CrBON (space group Pmc21, No. 26)
functional: r²SCAN
Bader partial charge averaged over Cr sites: 1.09 e
Bader partial charge averaged over B sites: 2.33 e
Bader partial charge averaged over O sites: -1.51 e
Bader partial charge averaged over N sites: -1.90 e